Simulation summary

Compound	Case	Functional	Remark	D_0 [eV]
gas-phase dissociation AgCl(CNMe) → AgCl + CNMe	CNMe: methyl isocyanide	CCSD(T)//ωB97X-D3(BJ)	not checked against measurements	1.71